| Formula | Symmetry | Case | Method | Result |
|---|---|---|---|---|
| NaSrP | P-62m | temperature: 300, bands: hse06, carriers: electrons, doping: 19 | perturbation theory (r²SCAN) | electronic permittivity, as AMSET was given it 6.7 |
| Nb3TiB8 | P6/mmm | - | r2SCAN | share of the positive part of the expansion at 300 K that modes with a negative Grüneisen parameter cancel, by r2SCAN 0.00 %; mean linear thermal expansion at 300 K in the full quasi-harmonic approximation by r2SCAN 6.0 10⁻⁶/K |
| (110) Ga3In2La3O12 surface | Ia-3d | - | r2SCAN | ionization energy 5.64 eV |
| CaTiO3 | R-3 | - | Meep, on r²SCAN with the gap of HSE06 | efficiency of a flat lens's zone at 532 nm 30.3 % |
| SnGa4Sb2Se | I-42m | temperature: 300, mass of: Ga, mass: 27.0 | Boltzmann equation in r²SCAN+rVV10, with Ga's mass set to 27 | mean lattice thermal conductivity at 300 K by the Boltzmann equation in r2SCAN, with one element's mass changed 16.53 W/(m K); lattice thermal conductivity in its best direction at 300 K by the Boltzmann equation in r2SCAN, with one element's mass changed 17.60 W/(m K); lattice thermal conductivity in its worst direction at 300 K by the Boltzmann equation in r2SCAN, with one element's mass changed 14.40 W/(m K); ratio of the best direction's lattice thermal conductivity to the worst's at 300 K by the Boltzmann equation in r2SCAN, with one element's mass changed 1.22; mean lattice thermal conductivity with one isotope of each element at 300 K by the Boltzmann equation in r2SCAN, with one element's mass changed 17.05 W/(m K); mean width of the phonons, as a share of their frequency, at 300 K by the Boltzmann equation in r2SCAN, with one element's mass changed 0.64 % |
| AuKS2 | P4/mbm | - | HSE06 | theoretical least direct gap 2.36 eV; theoretical band gap with spin-orbit coupling 2.00 eV |
| PaCsO3 | Pm-3m | - | r2SCAN | electronic permittivity by r2SCAN 4.59 |
| PbNiB2O6 | R-3 | - | r²SCAN+U | magnetic moment 0.00 μB per atom |
| AgZn2AlSe4 | I-4 | carriers: holes, per-atom: 0.1 | r2SCAN | superconducting temperature with 0.1 holes per atom in r2SCAN 0.4 K; superconducting temperature by anisotropic theory with 0.1 holes per atom in r2SCAN 0.4 K; electron-phonon coupling λ with 0.1 holes per atom in r2SCAN 0.41; logarithmic mean energy of the phonons that couple with 0.1 holes per atom in r2SCAN 8.2 meV |
| ZnLa3Si3 | Imm2 | - | r2SCAN | shear modulus 49 GPa; Young's modulus 119 GPa |
| Hf2CBi | P6_3/mmc | - | r2SCAN | plasma energy in r2SCAN 5.71 eV; resistivity at 300 K of a square wire 8 nm wide in r2SCAN 23.4 μΩ cm; phonon-limited resistivity at 77 K by Ziman's formula 3.56 μΩ cm; Drude lifetime of the electrons at 300 K in r2SCAN 8.1 fs; rise of the phonon-limited resistivity with temperature at 300 K in r2SCAN 0.363 % per K; ratio of the highest to the lowest resistivity by direction in r2SCAN 2.96 |
| V2CoK2O7 | P-42_1m | - | r²SCAN+U | free path beyond which half of the heat is carried at 300 K by the Boltzmann equation in r2SCAN+U 8.5 nm; share of the heat-carrying phonons' scattering that is by four-phonon collisions at 300 K by the Boltzmann equation in r2SCAN+U 30.6 %; rise in the lattice thermal conductivity in r2SCAN+U at 300 K with one isotope of each element 0.4 % |
| Sr3Al2Si2 | Immm | - | phonons alone in r²SCAN, at 300 K | mean free path of electrons at 300 K in r2SCAN 8.5 nm |
| SnGa3Ba2 | P3m1 | - | r2SCAN | formation energy -0.62 eV per atom |
| Al2Ge2O7 | C2/c | - | AMSET without the carriers' screening of phonons (r²SCAN's bands fitted to HSE06's, with spin-orbit coupling) | mobility of electrons at 900 K by AMSET 9 cm²/(V s); peak power factor with electrons at 900 K by AMSET 2.2 μW/(cm K²); Seebeck coefficient with 10¹⁹ electrons per cm³ at 900 K by AMSET -300 μV/K; peak figure of merit with electrons at 900 K for an assumed lattice 0.16; mobility of electrons at 900 K by AMSET along the second-best axis 10 cm²/(V s); rate at which polar phonons scatter electrons in the pure crystal at 900 K 432.2 per ps |
| MoTi4C5 | P6_3/mmc | - | r2SCAN | bulk modulus 284 GPa |